DFT results

According to HISS, Mn on Si's site in beta-Si3N4 [P63/m] (net spin 3 μB at charge 0 and 4 μB at charge -1) (remark: such barriers missed their lab check, and real ones can be far lower) has a classical capture barrier from the configuration-coordinate curves (hole capture at charge -1) of 0.22 eV and a Marcus capture barrier (hole capture at charge -1) of 0.14 eV.
According to HISS, S on O's site in InGaZnO4 [P2/m] (with its cations ordered, on the O site with 1 Ga + 3 In neighbours at a mean 2.15 Å, net spin 0 μB at charge +6 and 1 μB at charge +5, in a metastable form at charge +6) (remark: it has rearranged away from the named sites; the same atoms are lower as another defect; one charge is never the lowest (negative U); an unsure charge correction; the carrier changes its orbital on the way; such barriers missed their lab check, and real ones can be far lower) has a classical capture barrier from the configuration-coordinate curves (hole capture at charge +5) of 0.03 eV.
At the DD-r2SCAN level, Cl_C in 4H-SiC (at a hexagonal (h) C lattice site, total spin moment 1 μB in the 0 charge state and 0 μB in the -1 charge state) (remark: such barriers missed their lab check, and real ones can be far lower) shows a classical capture barrier from the configuration-coordinate curves (electron capture at charge 0) of 0.00 eV and a Marcus capture barrier (electron capture at charge 0) of 0.00 eV.
At the DD-r2SCAN level, C_Si in α-quartz SiO₂ (M_tot = 1 μ_B at q = -1, M_tot = 0 μ_B at q = -2) (remark: it has rearranged away from the named sites; one charge is never the lowest (negative U); the same atoms are lower as another defect; such barriers missed their lab check, and real ones can be far lower) shows a classical capture barrier from the configuration-coordinate curves (electron capture at charge -1) of 0.10 eV and a Marcus capture barrier (electron capture at charge -1) of 0.09 eV.
According to r2SCAN, interstitial Mo in wurtzite GaN [P63mc] (net spin 3 μB at charge +3 and 2 μB at charge +2) (remark: from an extrapolated curve; such barriers missed their lab check, and real ones can be far lower) has a classical capture barrier from the configuration-coordinate curves (electron capture at charge +3) of 0.19 eV.
At the HISS level, Mn_La in A-type La₂O₃ (M_tot = 2 μ_B at q = +4, M_tot = 1 μ_B at q = +3) (remark: the spin is unsure; may be a broken-symmetry spin state; the host also self-traps holes; such barriers missed their lab check, and real ones can be far lower) shows a classical capture barrier from the configuration-coordinate curves (hole capture at charge +3) of 0.01 eV and a Marcus capture barrier (hole capture at charge +3) of 0.01 eV.
According to DD-r2SCAN, the Sn_Hf–V_O center in monoclinic HfO₂ [No. 14] (O site, CN = 3 (Hf), d_avg = 2.08 Å, M = 0 μB (q = +2), 1 μB (q = +1), metastable at q = +2) (remark: one charge is never the lowest (negative U); the host also self-traps holes; such barriers missed their lab check, and real ones can be far lower) has a classical capture barrier from the configuration-coordinate curves (hole capture at charge +1) of 0.91 eV and a Marcus capture barrier (hole capture at charge +1) of 0.71 eV.
At the HSE06 level, Cᵢ in alpha-Al₂O₃ (N↑ − N↓ equivalent to 0 μB at q = +4 and 1 μB at q = +3, higher-lying local minimum at q = +3) (remark: the same atoms are lower as another defect; an unsure charge correction; such barriers missed their lab check, and real ones can be far lower) shows a classical capture barrier from the configuration-coordinate curves (hole capture at charge +3) of 2.39 eV.
At the HISS level, Se on Si's site next to interstitial O in diamond cubic Si [Fd-3m] (net spin 0 μB at charge +2 and 1 μB at charge +1) (remark: from an extrapolated curve; such barriers missed their lab check, and real ones can be far lower) shows a classical capture barrier from the configuration-coordinate curves (hole capture at charge +1) of 1.49 eV.
At the HSE06 level, V_Zr in monoclinic ZrO₂ [No. 14] (N↑ − N↓ equivalent to 0 μB at q = -2 and 1 μB at q = -3, higher-lying local minimum at q = -3) (remark: one charge is never the lowest (negative U); the carrier changes its orbital on the way; one vibration describes it poorly; the host also self-traps holes; such barriers missed their lab check, and real ones can be far lower) shows a classical capture barrier from the configuration-coordinate curves (hole capture at charge -3) of 0.45 eV.
According to HISS, Ag on Ti's site in rutile TiO2 [P42/mnm] (net spin 0 μB at charge -1 and 1 μB at charge -2, in a metastable form at charge -2) (remark: the spin is unsure; a lower electronic state was found; depends on the cell's size; such barriers missed their lab check, and real ones can be far lower) has a classical capture barrier from the configuration-coordinate curves (electron capture at charge -1) of 0.40 eV and a Marcus capture barrier (electron capture at charge -1) of 0.41 eV.
At the HSE06 level, C_O in beta-Ga₂O₃ [No. 12] (O site, CN = 4 (Ga), d_avg = 2.01 Å, M = 1 μB (q = -1), 0 μB (q = -2), metastable at q = -1) (remark: the host also self-traps holes; from an extrapolated curve; such barriers missed their lab check, and real ones can be far lower) shows a classical capture barrier from the configuration-coordinate curves (hole capture at charge -2) of 1.61 eV.